Crystal  Space group  Theory  Remark  Heat of formation [eV per atom]
orthorhombic Ni2AuIn3  No. 66  PBE  doubtful: it includes the strain energy of another functional's geometry  -0.1
InAu2Sb  P-6m2  PBE  -  -0.2